(010)-oriented NiNbTi surface (Ima2), 9.1 Å film by r2SCAN meta-GGA => mean distance to the nearest neighbour 2.499 Å, distance between the film's outermost nuclei 7.555 Å, shortest distance between two atoms 2.410 Å